First-principles data

When an O vacancy holding one H (charge 0; as H on metal; the missing O was bonded to 1 In and 3 Zn; nearest metals Zn at 1.6 Å, In at 2.1 Å, Zn at 2.1 Å, Zn at 2.1 Å and Zn at 3.1 Å) in amorphous ternary oxide containing indium and zinc in a mole ratio of 1 to 3 is calculated with HSE06 on r2SCAN geometries (remark: not checked against measurements; a learned potential made the glass; it may ionize in a larger cell; this form is never the stable one in HSE06), the root-mean-square width of the entire electron spin resonance spectrum arising from indium, gallium and hydrogen hyperfine interactions is 96.3 mT, the square root of the second central moment of the full EPR spectrum due to In, Ga and H hyperfine interactions without the nucleus contributing most is 3.7 mT and the unpaired-spin participation ratio relative to the cell size (about 150 atoms) is 0.080.
When an O vacancy with one H 4.0 Å away (charge 0; as H on metal; the missing O was bonded to 2 In and 2 Zn; the metals nearest to the vacant site are Ga at 1.8 Å, In at 2.0 Å, Zn at 2.1 Å, Zn at 2.8 Å and Zn at 3.3 Å) in amorphous indium gallium zinc oxide with an atomic ratio of In:Ga:Zn = 1:1:2 is calculated with HSE06 on r2SCAN geometries (remark: not checked against measurements; a learned potential made the glass; this form is never the stable one in HSE06), the root-mean-square width of the entire electron spin resonance spectrum arising from indium, gallium and hydrogen hyperfine interactions is 83.2 mT, the square root of the second central moment of the full EPR spectrum due to In, Ga and H hyperfine interactions without the nucleus contributing most is 33.8 mT and the unpaired-spin participation ratio relative to the cell size (about 160 atoms) is 0.057.
We ran LAK on r2SCAN geometries on an O vacancy holding one H (charge 0; as H on metal; the missing O was bonded to 2 Ga and 1 Zn; nearest metals Zn at 1.6 Å, Ga at 1.9 Å, Ga at 2.7 Å, Zn at 2.8 Å and Zn at 3.6 Å) in reduced-density amorphous InGaZnO4 (ρ = 5.24 g cm⁻³) (remark: not checked against measurements; a learned potential made the glass; this form is never the stable one in HSE06) and found that its root-mean-square width of the entire electron spin resonance spectrum arising from indium, gallium and hydrogen hyperfine interactions is 108.0 mT, its square root of the second central moment of the full EPR spectrum due to In, Ga and H hyperfine interactions without the nucleus contributing most is 5.5 mT and its unpaired-spin participation ratio relative to the cell size (about 170 atoms) is 0.032.
We ran LAK on r2SCAN geometries on an O vacancy holding one H (charge 0; as H on metal; the missing O was bonded to 4 In; nearest metals In at 1.8 Å, In at 2.4 Å, In at 2.7 Å, In at 2.7 Å and Zn at 3.4 Å) in amorphous In-Zn oxide (In:Zn = 5:1) (remark: not checked against measurements; a learned potential made the glass; it may ionize in a larger cell; this form is never the stable one in HSE06) and found that its root-mean-square width of the entire electron spin resonance spectrum arising from indium, gallium and hydrogen hyperfine interactions is 373.0 mT, its square root of the second central moment of the full EPR spectrum due to In, Ga and H hyperfine interactions without the nucleus contributing most is 12.3 mT and its unpaired-spin participation ratio relative to the cell size (about 170 atoms) is 0.040.
We ran HSE06 on r2SCAN geometries on an O vacancy holding one H (charge 0; with one electron trapped on metals) in amorphous ternary oxide containing gallium and zinc in a mole ratio of 1 to 2 (remark: not checked against measurements; a learned potential made the glass; such forms are almost never the stable ones; some sites may ionize in a larger cell; some sites aren't minima in HSE06) and found that its site-averaged root-mean-square width of the overall ESR hyperfine envelope from In, Ga and H nuclei (24 sites) is 63.8 mT, its SD of the complete ESR hyperfine pattern from In, Ga and H (minimum of 24 sites) is 1.4 mT, its square root of the second central moment of the full In, Ga and H EPR hyperfine pattern, maximum over 24 sites is 133.9 mT and its standard deviation (1σ) across 24 sites of the overall rms ESR linewidth from In, Ga and H hyperfine coupling is 47.5 mT.
We ran r2SCAN on an O vacancy holding one H (charge 0; as H on metal; the missing O was bonded to 2 Ga and 1 Zn; nearest metals Ga at 1.7 Å, Zn at 1.9 Å, Ga at 2.3 Å, Zn at 3.0 Å and In at 3.4 Å) in amorphous indium gallium zinc oxide with an atomic ratio of In:Ga:Zn = 2:1:2 (remark: not checked against measurements; a learned potential made the glass; it may ionize in a larger cell; this form is never the stable one in HSE06) and found that its root-mean-square width of the entire electron spin resonance spectrum arising from indium, gallium and hydrogen hyperfine interactions is 121.8 mT, its square root of the second central moment of the full EPR spectrum due to In, Ga and H hyperfine interactions without the nucleus contributing most is 36.2 mT and its unpaired-spin participation ratio relative to the cell size (about 160 atoms) is 0.033.